Calculated properties

formula	system	functional	remark	log10(k/s⁻¹) from the adsorbed state at 250 °C
clean Ru(0001)	reaction Hf(NMe2)4 → C8H23HfN4* + H* (by C-H scission; Hf(NMe2)4 = tetrakis(dimethylamido)hafnium) at a full inhibitor layer of octylphosphonic acid (bound by OctPO3H2 → PC8H18O3* + ½ H2; 5.7 per nm²), less one molecule per cell,, in-plane cell area 1.57 nm², pressure of the gas 10 Pa	transition-state theory on optB88-vdW//r2SCAN+rVV10	not checked against measurements; from a constrained structure, not a true saddle; the reference layer relaxed to a lower form; with estimated vibrations	-55.9